Simulation summary

Q: What does r2SCAN+rVV10 give for a loss peak (mostly the O-H stretch of hydrogen-bonded OH bonded to Si) in the infrared difference spectrum (after less before, reacting groups only, field normal to the surface, 20 cm-1 line width) of the step O-Hf(C5H5)(NMe2)2* → O-HfH(C5H5)(NMe2)* + MeN=CH2 (earlier: HfCp(NMe2)3 binds at O-H and loses NMe2 as HNMe2) on α-cristobalite SiO2(101) with 4.9 single silanols per nm² (1.6 nm² cell) (remark: such values missed their lab check in r2SCAN+rVV10; the product may have lower forms)?
A: The harmonic wavenumber is 2596 cm-1.

Q: What does PBEsol give for the band of the symmetric Si-C stretch of CH3 bonded to Si (mixed with the symmetric Si-O stretch of O bonded to two Si; rock of CH3 bonded to Si; one mode per cell) at the reacting site after the step O-H* + SiMe3(NMe2) → O-SiMe3* + HNMe2 on OH/H-terminated Si(100)-(2×1) (one of each per dimer, all OH on the same side of the dimer row) (supercell cross-section 1.2 nm²) (remark: the product may have lower forms)?
A: The harmonic wavenumber is 638 cm-1.